Calculated properties

formula, space group, case, theory, result
manganese(II) carbonate, P2/c, -, r²SCAN+U, field gradient Vzz (Mn) 2.38 ×10²¹ V/m²; field gradient's asymmetry (Mn) 0.87; quadrupole coupling size (Mn) 19.0 MHz; highest NQR line (Mn) 5.14 MHz; field gradient Vzz (C) 2.93 ×10²¹ V/m²; field gradient's asymmetry (C) 0.03
Sn5Sc6, Ibam, recoil-free γ-ray resonance absorption by tin-119, DFT-r2SCAN, mean isomer shift against CaSnO3 or SnO2 1.89 mm/s
AlCaLiN2, P21/c, -, DFT-r2SCAN, field gradient Vzz (Li) 0.179 ×10²¹ V/m²; field gradient's asymmetry (Li) 0.73; quadrupole coupling size (Li) 0.173 MHz; highest NQR line (Li) 0.094 MHz; field gradient Vzz (Ca) -3.09 ×10²¹ V/m²; field gradient's asymmetry (Ca) 0.43
Yb5Ge4, Pnma, -, DFT-r2SCAN, mean Bader charge (Yb) 1.37 e; mean Bader charge (Ge) -1.71 e
triclinic CaGe2O5, -, -, GW (G₀W₀@r²SCAN), computed band gap 5.47 eV
ZnPd4La2Ge3, P-4m2, -, DFT-r2SCAN, "electrons per atom (filled shells, Zn 3d) 10; band centre from the Fermi level (filled shells, Zn 3d) -7.52 eV; electrons per atom (filled shells, Ge 4s) 1.4; band centre from the Fermi level (filled shells, Ge 4s) -8.88 eV; electrons per atom (filled shells, Ge 4p) 2.9; band centre from the Fermi level (filled shells, Ge 4p) -2.98 eV"
NiPdAs, P-62m, -, DFT-r2SCAN, "electrons per atom (filled shells, Ni 3d) 8.9; band centre from the Fermi level (filled shells, Ni 3d) -2.23 eV; electrons per atom (filled shells, Pd 4d) 9.2; band centre from the Fermi level (filled shells, Pd 4d) -3.49 eV; electrons per atom (filled shells, As 4s) 1.6; band centre from the Fermi level (filled shells, As 4s) -12.53 eV"
InAuTiHf, P4mm, -, DFT-r2SCAN, "electrons per atom (filled shells, In 5s) 1.1; band centre from the Fermi level (filled shells, In 5s) -6.30 eV; electrons per atom (filled shells, In 5p) 2.4; band centre from the Fermi level (filled shells, In 5p) -3.16 eV"